DFT results

CrPd9Au2 (I4/mmm, no. 139), ordering with I4/mmm symmetry, 67% of pairs unlike; GGA-PBEsol (remark: doubtful); mean density of states in a window of roughly ±0.4 eV centred on EF: 1.254 states/eV per atom; maximum spin magnetic moment on a single atom: 2.964 Bohr magnetons; configurational energy (P4/mmm ordering taken as zero): 11.63 meV atom⁻¹
Ag3AlF8 (C222, no. 21), +2% axial strain in the [100] direction; r2SCAN meta-GGA; mean density of states in a window of roughly ±0.4 eV centred on EF: 0.482 states/eV per atom; E(ε) − E(0): 0.290 meV atom⁻¹; σ (uniaxial, tension positive): 0.568 GPa
Hf7SiC2N2 (Pmm2); r2SCAN meta-GGA; mean density of states in a window of roughly ±0.4 eV centred on EF: 0.442 states/eV per atom
BaGe6 (Cmcm, no. 63); HSE06 hybrid DFT; mean density of states in a window of roughly ±0.4 eV centred on EF: 0.220 states/eV per atom
NbPdSi (Pnma, no. 62), +2% axial strain in the [100] direction; rMGGAC; mean density of states in a window of roughly ±0.4 eV centred on EF: 0.520 states/eV per atom
Ca3CoNb2O9 (P-3m1, no. 164); AM05; mean density of states in a window of roughly ±0.4 eV centred on EF: 0.236 states/eV per atom; spin polarisation in the vicinity of the Fermi level: -72.87 %; maximum spin magnetic moment on a single atom: 2.536 Bohr magnetons
BaMoAsO6 (P312); GGA-PBEsol; mean density of states in a window of roughly ±0.4 eV centred on EF: 0.198 states/eV per atom; spin polarisation in the vicinity of the Fermi level: 1.20 %; maximum spin magnetic moment on a single atom: 0.062 Bohr magnetons
Cd3Zn3SeTe5 (P2/m, no. 10); HSE06 hybrid DFT; mean density of states in a window of roughly ±0.4 eV centred on EF: 0.181 states/eV per atom
La2YNi9 (R-3m, no. 166), strained +3.38% in shear between [0001] and [1-100]; OFR2; mean density of states in a window of roughly ±0.4 eV centred on EF: 0.982 states/eV per atom
Au8Ag3 (C2/m, no. 12), -1.5% (001) biaxial strain; OFR2; mean density of states in a window of roughly ±0.4 eV centred on EF: 0.269 states/eV per atom
tetragonal Nb5Ge3, +1% (100) biaxial strain; HSE12s; mean density of states in a window of roughly ±0.4 eV centred on EF: 0.363 states/eV per atom
Zr6Zn7 (R-3m, no. 166); GGA-PBEsol; mean density of states in a window of roughly ±0.4 eV centred on EF: 0.887 states/eV per atom; isotropic shear modulus μ (Hill approximation): 58.64 GPa; Young's modulus (Voigt–Reuss–Hill average): 149.9 GPa; second-order elastic constant C11: 192.7 GPa; second-order elastic constant C12: 75.36 GPa; second-order elastic constant C13: 70.54 GPa
ordered Ti0.8Zr0.2Se2 (P-3m1, no. 164); DFT-LDA; mean density of states in a window of roughly ±0.4 eV centred on EF: 0.395 states/eV per atom
Ta6CrOsRu4 (Immm, no. 71), external pressure of 3 GPa; HSE06 hybrid DFT; mean density of states in a window of roughly ±0.4 eV centred on EF: 0.620 states/eV per atom
Ta5BSn3 (P6_3/mcm, no. 193), in the unit cell of Zr5BSn3; GGA-PBEsol; mean density of states in a window of roughly ±0.4 eV centred on EF: 0.645 states/eV per atom
Sn8GePb7 (P-4, no. 81), -0.8% (110) biaxial strain; WC; mean density of states in a window of roughly ±0.4 eV centred on EF: 0.194 states/eV per atom
BaMgCdGa2 (F222, no. 22); r2SCAN meta-GGA; mean density of states in a window of roughly ±0.4 eV centred on EF: 0.433 states/eV per atom
Mg2GdCu (I4/mmm, no. 139), in the unit cell of Mg2GdAg; LDA+U; mean density of states in a window of roughly ±0.4 eV centred on EF: 0.514 states/eV per atom; maximum spin magnetic moment on a single atom: 7.037 Bohr magnetons
Ag5Te2Se (C2/c, no. 15), +2.4% (001) biaxial strain; DFT-LDA (remark: doubtful: the average over energy may be far from the value at the Fermi level itself, and can even change the other way); mean density of states in a window of roughly ±0.4 eV centred on EF: 0.408 states/eV per atom
WRh (Amm2); GGA-PBEsol; mean density of states in a window of roughly ±0.4 eV centred on EF: 0.849 states/eV per atom; maximum phonon frequency at Γ (simulation cell): 232.9 1/cm
Mn4FeCoAl6 (Amm2, no. 38); GGA-PBEsol; mean density of states in a window of roughly ±0.4 eV centred on EF: 0.783 states/eV per atom; spin polarisation in the vicinity of the Fermi level: -59.75 %; maximum spin magnetic moment on a single atom: 2.064 Bohr magnetons
NpSn3 (P4/mmm, no. 123), +0.5% (100) biaxial strain; HSE06 hybrid DFT; mean density of states in a window of roughly ±0.4 eV centred on EF: 0.429 states/eV per atom; maximum spin magnetic moment on a single atom: 3.826 Bohr magnetons [measured: unstrained NpSn3 (AuCu3 type, Pm-3m): ordered moment 0.29 μB (for Np, from Mössbauer effect, not neutrons)]
HfZrMo6N8 (Fmmm, no. 69); MS2; mean density of states in a window of roughly ±0.4 eV centred on EF: 0.520 states/eV per atom
Y6N5F (C2/m, no. 12), +1% (001) biaxial strain; r2SCAN meta-GGA; mean density of states in a window of roughly ±0.4 eV centred on EF: 0.207 states/eV per atom; E(ε) − E(0): 2.716 meV atom⁻¹; direction-averaged in-plane stress σip (positive for tension): 3.122 GPa
ordered Hf0.5Zr0.5Fe2 (P-3m1, no. 164); rev-vdW-DF2; mean density of states in a window of roughly ±0.4 eV centred on EF: 0.954 states/eV per atom; spin polarisation in the vicinity of the Fermi level: -11.93 %; maximum spin magnetic moment on a single atom: 1.850 Bohr magnetons
LaCuSe3 (R-3c, no. 167); LAK; mean density of states in a window of roughly ±0.4 eV centred on EF: 0.369 states/eV per atom
HfTiZr2Ta4Ge4 (P4mm, no. 99), uniaxially strained by +2% along [100], zero transverse strain; r2SCAN meta-GGA; mean density of states in a window of roughly ±0.4 eV centred on EF: 0.501 states/eV per atom; E(ε) − E(0): 4.264 meV atom⁻¹; σ (uniaxial, tension positive): 3.973 GPa
CsUAuSe3 (Cmcm, no. 63); DFT-LDA; mean density of states in a window of roughly ±0.4 eV centred on EF: 1.103 states/eV per atom; spin polarisation in the vicinity of the Fermi level: 97.56 %; maximum spin magnetic moment on a single atom: 2.040 Bohr magnetons
Cd3N2 (C2/m); r2SCAN meta-GGA; mean density of states in a window of roughly ±0.4 eV centred on EF: 0.076 states/eV per atom
Ti5Pb3 (P6_3/mcm, no. 193), -1.2% axial strain in the [0001] direction; mBEEF; mean density of states in a window of roughly ±0.4 eV centred on EF: 0.940 states/eV per atom
D024 TiPt3 (P6_3/mmc, no. 194), strained +1.12% in shear between [0001] and [11-20]; GGA-PBEsol; mean density of states in a window of roughly ±0.4 eV centred on EF: 0.560 states/eV per atom; E(ε) − E(0): 0.581 meV atom⁻¹; shear stress σs: 1.114 GPa
MnFe8Pt2Ni (Pmm2, no. 25); GGA-PBEsol (remark: doubtful); mean density of states in a window of roughly ±0.4 eV centred on EF: 1.135 states/eV per atom; spin polarisation in the vicinity of the Fermi level: -15.31 %; maximum spin magnetic moment on a single atom: 2.648 Bohr magnetons